First-principles data

## cobalt monoaluminide (CoAl) (space group Pm-3m, no. 221), stretched along [111] with all other stress components relaxed to a constant 8 GPa hydrostatic pressure, stress and strain in excess of their hydrostatic values
r²SCAN results
remark: run without spin, though a magnetic state lies lower at the highest stress
length of the most stretched Co–Al bond at 0% tensile strain: 2.412 Å
length of the most stretched Co–Al bond at 1% tensile strain: 2.436 Å
length of the most stretched Co–Al bond at 2.5% tensile strain: 2.472 Å
length of the most stretched Co–Al bond at 5% tensile strain: 2.533 Å
length of the most stretched Co–Al bond at 7.5% tensile strain: 2.593 Å
length of the most stretched Co–Al bond at 10% tensile strain: 2.653 Å